r²SCAN predicts that DyCo3B2 (P6/mmm) has an occupation n_5d per Dy atom of 2.3, a barycentre of the filled part of the Dy 5d band referenced to the Fermi energy of -2.90 eV, an occupation n_3d per Co atom of 7.8, a barycentre of the filled part of the Co 3d band referenced to the Fermi energy of -2.15 eV, an occupation n_2p per B atom of 2.6 and a barycentre of the filled part of the B 2p band referenced to the Fermi energy of -3.92 eV.